{"compound": "AgCaAs", "space_group": "P63/mmc, no. 194", "system": "in the SrAgAs lattice", "method": "PBE+D3(BJ)", "isotropic shear modulus μ (Hill approximation) [GPa]": 21.66, "E_Hill [GPa]": 54.55, "elastic stiffness c11 [GPa]": 97.44, "elastic stiffness c12 [GPa]": 51.94, "elastic stiffness c13 [GPa]": 7.14, "elastic stiffness c33 [GPa]": 50.63}